Computed values

Calculations on a Si atom occupying an O lattice site in ordered Mg0.5Zn0.5O [Pmc21, no. 26] (chemically ordered alloy, host site 2a with 2 Mg/2 Zn coordination, d_avg = 1.98 Å) with r²SCAN (remark: this charge state isn't settled) yield a dNN(Si–O) at q = 0 of 1.70 angstrom and a Δr(Si) from the lattice site, q = 0 of 2.16 angstrom.